Calculated properties

Pb₂YSbO₆ [No. 225] was studied in G0W0+BSE, where its median energy of the optical transitions equals 4.951 eV.

Within GAM, CdHg₂S₂Se [No. 160] (ε_biax = -2.25% in the (0001) plane) is found to have a calculated band gap of 0.0 eV.

Within DFT-PBEsol, Ti₆C [No. 162] is found to have a calculated band gap of 0.0 eV.

Within MACE-MPA-0 (machine-learned potential), MgY2O4 [Cmce] is found to have a formation energy of -3.3 eV per atom.

Within hybrid DFT (HSE06), HfIrSi₅ [No. 123] is found to have a calculated band gap of 0.0 eV.

H2InCl5 [P1] was studied in SevenNet-l3i5+D3(BJ) (machine-learned potential) (remark: without LO-TO splitting), where its highest zone-center phonon equals 2665 cm⁻¹.

Ca₂PbCl₆ [No. 162] (+1.5% (0001) biaxial strain, out-of-plane dimension fixed) was studied in rev-vdW-DF2, where its energy relative to the unstrained cell equals 1.940 meV/atom and its mean in-plane stress, positive in tension equals 0.829 GPa.

Within DFT (LDA), InGa7Te3Se5 [P3m1] (-1.5% biaxial strain in the (0001) plane) (remark: doubtful: the gap is so narrow that the bands may be crossed or inverted) is found to have a calculated smallest direct gap of 0.063 eV.

PrMo₂Si₂C [No. 123] (-2.25% (001) biaxial strain, out-of-plane dimension fixed) was studied in vdW-DF3-opt1, where its density of states within about 0.2 eV of the Fermi level equals 0.512 states/eV per atom, its energy relative to the unstrained cell equals 26.48 meV/atom and its mean in-plane stress, positive in tension equals -12.34 GPa.

Nb₂MoAs₆ [No. 21] was studied in DFT-PBEsol, where its volume equals 17 Å³ per atom.

Within MVS, Sr2SnTe3 [P-3m1] is found to have a calculated smallest direct gap of 2.035 eV.

Within DFT-PBEsol, V₆CoSi₇ [No. 123] is found to have a density of 5.479 g/cm³, a mean distance to the nearest neighbour of 2.551 Å, a lattice constant a of 2.594 Å, a lattice constant c of 25.27 Å and a mean distance from the V site to its 8 nearest neighbours of 2.599 Å.

Within DFT-PBEsol, SrW₂O₆ [No. 12] is found to have a volume of 14 Å³ per atom.

Within hybrid DFT (HSE06), Sr₃In₂Cu₂O₅Se₂ [No. 139] is found to have a calculated smallest direct gap of 1.374 eV.

HfSn3O8 [P422] was studied in rVV10, where its volume equals 12 Å³ per atom.

6R-TaS₂ [No. 160] (shear strain of +1.2% between the [112̄0] and [0001] directions) was studied in DFT (LDA), where its density of states within about 0.2 eV of the Fermi level equals 0.596 states/eV per atom.